Simulation summary

## gas-phase ion-pair formation e⁻ + SiF3(dmp) → SiF2(dmp)⁺ + F⁻ + e⁻, dmp: 3-dimethylaminopropyl
PBE0-D3(BJ)//ωB97X-D3(BJ) results
remark: not checked against measurements
0 K thermochemical threshold energy: 7.87 eV

## clean (11-20)-oriented AlN surface, reaction Ga(CH3)3(g) → Ga(CH3)2* + CH3* (dissociative adsorption; Ga(CH3)2 goes to the N atom and CH3 to the Al atom) at two bonded surface atoms (bare Al and bare N), surface supercell of 1.07 nm²
HSE06-D3(BJ)//r2SCAN+rVV10 results
remark: not checked against measurements
adsorption energy prior to reaction, negative for binding: -2.57 eV
reaction energy relative to the separated reactants, product at the best site found: -2.19 eV

## gaseous SnCl3(NEtMe), name: trichloro(ethylmethylamido)tin
r2SCAN-D4//ωB97X-D3(BJ) results
remark: not checked against measurements
VIE: 8.65 eV
VEA: 0.58 eV
adiabatic EA: 2.10 eV
anion VDE: 3.12 eV

## electron-impact ion-pair formation from gas-phase PO(OH)₂ yielding PO(OH)⁺ and OH⁻
CCSD(T)//ωB97X-D3(BJ) results
remark: not checked against measurements
0 K thermochemical threshold energy: 11.53 eV

## Si2 Ti1 [Fddd], free-standing [001] nanowire (d = 1 nm), bulk lattice parameters ordered a < b < c, periodic unit Ti₁₆Si₃₂ with 48 atoms, at 300 K, I ∥ wire axis
RPBE on rescaled r2SCAN geometries results
remark: not checked against measurements; partly reconstructed from the ideal cut; functionals differ widely on its moments; the k-mesh may miscount a channel
ballistic conductance Gb: 1.77 G₀
ballistic electrical conductance divided by cross-section area: 0.171 ×10¹⁵ S/m²
per-area ballistic conductance ratio (G/A)/(G/A)_bulk: 0.324
relative conductivity σ/σ_bulk (constant-τ approximation, same τ for both): 0.0751
relative contribution of the majority spin channel to the total ballistic conductance: 42 %

## N occupying the oxygen site in amorphous 1:1:2 In-Ga-Zn oxide, O site, original bond lengths 1.88 Å (Ga) and 2.02, 2.07, 2.08 Å (Zn)
HSE results
remark: a learned potential made the glass; not checked against measurements, and a related check on crystals missed; a single hole may be bound too weakly; one site in one model; may include the glass's own relaxation; includes a lasting rearrangement of the glass
Ec − ε(0/-1): 1.60 eV
ε(0/-1) − Ev: 0.97 eV

## As1 Ga1 [F-43m], Ga-site Fe in the core of the 90° Ga-core Shockley partial, Burgers vector 1/6⟨112⟩, line along ⟨110⟩, glide plane (111), core structure: glide set, with the double-period reconstruction, one defect per 16.0 Å of line
HSE06 on r2SCAN geometries results
remark: the same calculation in r2SCAN missed its lab check in Si; includes the potential of a charged line, which depends on the cell
Eb to the dislocation (q = -1, Eb > 0 attractive): 0.12 eV

## amorphous HfO2 on amorphous Al2O3, O atom (bonded to 1 Al at 1.70 Å and 1 Hf at 1.90 Å with an angle of 147°; 1.5 Å from the defect's centre; 0.4 Å into the amorphous Al2O3 from the interface) at an O vacancy (charge +2; 0.5 Å into the amorphous Al2O3 from the interface) in a stack
HSE results
remark: one small model of the interface; includes a wider rearrangement of the stack
O IAO charge (ground state): -0.79 e

## α-cristobalite SiO₂(101) surface with 4.9 single silanol groups per nm², surface O atom (bonded to Si, and to Hf of the adsorbate; 0.3 Å below the adsorbate-free surface's top heavy atom) beside the adsorbed product of the step O-HfCl3* + H2 → O-HfHCl2* + HCl (earlier: HfCl4 binds at O-H and loses Cl as HCl), adsorption density 0.61 nm⁻²
r2SCAN+rVV10 results
remark: the product may have lower forms
bond distance R(O–Si): 1.62 Å
oxygen–hafnium bond distance to the adsorbate: 1.92 Å

## BHBr* dissociation to BBr* + H* at the (110) surface of molybdenum
RPBE//rev-vdW-DF2 results
remark: not checked against measurements
reaction energy relative to isolated adsorbed species, without coadsorbate interactions: -0.04 eV

## O vacancy close to the o-Hf₀.₅Zr₀.₅O₂(100)/a-SiO₂ heterointerface, 0.3 Å into the orthorhombic Hf0.5Zr0.5O2 from interface 2, total charge +1, reaction: H in the O vacancy → the vacancy + H on a nearby anion
HISS results
remark: one path at one site in one model; not checked against measurements
forward energy barrier: 2.39 eV
activation energy of the reverse reaction: 1.26 eV
reaction energy: 1.13 eV

## one extra H2O molecule (intact or dissociated into two OH groups) in low-density a-InGaZnO₄ (5.53 g/cm³), at a site beside a void where it rests at charge 0 as two hydroxyls, with O bonded to Zn at 1.92 Å, In at 2.13 Å, and O bonded to Zn at 1.89 Å, Zn at 1.93 Å, Fermi level at the conduction band minimum, against water vapour
HISS results
remark: a learned potential made the glass; not checked against measurements, and a related check on crystals missed; without dispersion; one site in one model
ΔEf (charge 0): -0.94 eV

## first intermediate in the aqueous cleavage of the Si-O bond of Si(OH)3-OGa(OH)2(H2O) (a cluster model of a silicate of Ga) by acid hydrolysis with H3O⁺, 3 further explicit waters, etchant at 1 mol/L, associative path; at this point: adduct
B3LYP-D4/C-PCM results
length of the Si–O bond to the leaving group: 1.764 Å

## neutral Nb atom interacting with a neutral La atom in vacuum, lowest state found, E(AB) − E(A) − E(B)
scalar-relativistic LDA results
remark: not checked against measurements
E_int at R = 0.8 Å: 623.4 eV
E_int at R = 0.9 Å: 393.2 eV
E_int at R = 1 Å: 253.5 eV
E_int at R = 1.1 Å: 162.4 eV
E_int at R = 1.2 Å: 104.8 eV
E_int at R = 1.3 Å: 66.52 eV

## SiBr2 adsorbed on Si-terminated ZrSi2(021) (axes c < a < b)
optB88-vdW//rev-vdW-DF2 results
remark: the same calculation in rev-vdW-DF2 missed its lab check; some starts fell apart, so it may be short-lived
adsorption energy E_ads (negative = bound): -2.33 eV
reaction energy to form it from the gases HBr, SiH₄ and H₂: -2.60 eV

## amorphous In-Ga-Zn-O (In:Ga:Zn = 2:1:1), In atom (bonded to 5 O; 3.97 Å from the defect) at an O vacancy (charge 0; the missing O was bonded to 1 In, 1 Ga and 1 Zn; nearest metals Ga at 1.5 Å, In at 1.7 Å, Zn at 2.0 Å, Ga at 3.1 Å and Zn at 3.5 Å)
r²SCAN results
remark: such values missed their lab check, which had only other elements; a learned potential made the glass
quadrupole coupling constant C_Q of ¹¹⁵In: 181 MHz
asymmetry parameter η of the electric field gradient tensor: 0.44